Q: What does PET-OMAD-S (machine-learned potential) give for a (100) slab of K2PtAs2 (Cmcm, orthorhombic) (6.3 Å film)?
A: The surface energy σ is 0.22 J m-2.

Task: estimate the DFT-r2SCAN result for the (010) surface of NiAsS (Pca21) (5.6 Å film).
Answer: surface energy σ 0.76 J m-2

Task: estimate the DFT-PBEsol result for a (100) slab of Sc5SiTe4 (I4/m, tetragonal) (4.5 Å film).
Answer: surface energy σ 0.87 J m-2

Q: What does HISS give for the (010) surface of LaSb2 (P21/c) (3.6 Å film) (remark: doubtful: it includes the strain energy of another functional's geometry)?
A: The surface energy σ is 0.69 J m-2.

Q: What does DFT-HSE06 give for a (100) slab of YMnFeGe2 (I-4m2, tetragonal) (7.8 Å film) (remark: doubtful: it includes the strain energy of another functional's geometry)?
A: The surface energy σ is 1.66 J m-2.

Q: What does DFT-PBEsol give for a (100) slab of SrPdZnGe2 (I-4m2, tetragonal) (8.5 Å film)?
A: The surface energy σ is 1.05 J m-2.

Task: estimate the MACE-MPA-0+D3(BJ) (machine-learned potential) result for a (001) slab of SrCuBiS3 (P2_1/m, monoclinic) (8.4 Å film).
Answer: surface energy σ 0.51 J m-2

Q: What does DFT-r2SCAN give for the (100) surface of RuNiGeSi (P21) (4.6 Å film)?
A: The surface energy σ is 1.98 J m-2.

Q: What does DFT-r2SCAN give for the (110) surface of HfZrRuRh (F-43m) (4.6 Å film)?
A: The surface energy σ is 1.79 J m-2.

Task: estimate the r²SCAN+SOC result for a (110) slab of Ti2WRu (P4/mmm, tetragonal) (8.7 Å film).
Answer: surface energy σ 2.81 J m-2

Task: estimate the DFT-HSE06 result for a (100) slab of BaPt4Si4 (I4/m, tetragonal) (16.9 Å film) (remark: doubtful: it includes the strain energy of another functional's geometry).
Answer: surface energy σ 1.30 J m-2

Q: What does DFT-r2SCAN give for a (11-20) slab of V3Cr4 (R3m, rhombohedral) (4.0 Å film)?
A: The surface energy σ is 3.20 J m-2.

Task: estimate the PET-OMat-S (machine-learned potential) result for the (10-10) surface of TiMn2O6 (P-31m) (8.3 Å film) (remark: not the ground state).
Answer: surface energy σ 1.57 J m-2

Q: What does BEEF-vdW give for a (11-20) slab of Hf2Ta2C3 (R3m, rhombohedral) (4.8 Å film) (remark: doubtful: it includes the strain energy of another functional's geometry)?
A: The surface energy σ is 3.22 J m-2.

Q: What does DFT-PBEsol give for a (10-10) slab of Y3CuAl5 (P-62m, hexagonal) (12.0 Å film)?
A: The surface energy σ is 1.42 J m-2.

Q: What does DFT-HSE06 give for a (100) slab of LaAuO3 (P2_1/m, monoclinic) (11.4 Å film)?
A: The surface energy σ is 0.60 J m-2.

Task: estimate the DFT (LDA) result for a (100) slab of BaScSi (P4/nmm, tetragonal) (9.5 Å film) (remark: doubtful: it includes the strain energy of another functional's geometry).
Answer: surface energy σ 1.11 J m-2

Q: What does r²SCAN+D3(BJ)-ATM give for a (010) slab of Na2PtS2 (Immm, orthorhombic) (9.9 Å film)?
A: The surface energy σ is 0.72 J m-2.

Q: What does DFT-r2SCAN give for a (100) slab of Ni6SnTe2 (I4mm, tetragonal) (3.7 Å film)?
A: The surface energy σ is 1.22 J m-2.

Task: estimate the DFT (LDA) result for a (11-20) slab of hexagonal perovskite barium nickelate (11.2 Å film) (remark: doubtful: it includes the strain energy of another functional's geometry).
Answer: surface energy σ 0.99 J m-2

Task: estimate the DFT-PBEsol result for a (101) slab of Nb2Si (I4/mcm, tetragonal) (5.9 Å film).
Answer: surface energy σ 2.63 J m-2

Task: estimate the SevenNet-0 (machine-learned potential) result for a (010) slab of Ba2LaO3 (Immm, orthorhombic) (10.6 Å film).
Answer: surface energy σ -0.01 J m-2

Task: estimate the N12 result for the (100) surface of La3B2N4 (Immm) (7.2 Å film) (remark: doubtful: it includes the strain energy of another functional's geometry).
Answer: surface energy σ 1.22 J m-2

Task: estimate the DFT-r2SCAN result for a (100) slab of CuAl2-type iron digermanide (11.6 Å film).
Answer: surface energy σ 1.30 J m-2